Simulation summary

NbWSSe3 (space group P3m1) by PBE (remark: doubtful) => DOS near EF (about ±0.4 eV) 0.408 states/eV per atom
Bi2O2Se (space group I4/mmm), Br_Se, 1/5 substitution by PBE => theoretical largest gap near EF 0.500 eV, theoretical HOMO-LUMO gap 0.000 eV
Y2LuLaO6 (space group Pm) by vdW-DF => conduction-band effective mass 1.26 mₑ
(110) half-Heusler NiTiSi surface, 9.8 Å slab by PBE => E_vac − E_CBM 4.06 eV
Zn2PI (space group R3m), sheet, 2 layers by r2SCAN+D3(BJ) (remark: doubtful) => IP 4.03 eV
BiSb5Te9 (space group Cm), sheet, N = 2 layers by r2SCAN+D3(BJ) => IP 4.93 eV
rock-salt AgCl (space group Fm-3m) by HSE06@PBE => theoretical largest gap near EF 2.356 eV, theoretical HOMO-LUMO gap 2.356 eV [experiment: band gap = 3.2 eV (indirect)]
VGaC2 (space group P3m1) by PBEsol => DOS near EF (about ±0.2 eV) 0.275 states/eV per atom